According to r2SCAN+rVV10, the reaction Al-N + H2 → Al-H + H-N of one molecule with one Al-N bond in Al3O3N glass (at one 1.93 Å bond picked for a low product, with the attacked Al bonded to 2 O and 2 N, and the leaving N to 4 Al at angles of 100°, 107° and 107° to the bond, at the transition state) (remark: a learned potential made the glass; other bonds change too) has a Bader charge of the attacked Al of 2.45 e, a Bader charge of the leaving N of -2.15 e, a Bader charge of the molecule's attacking H of -0.34 e and a Bader charge of the transferred H of 0.08 e.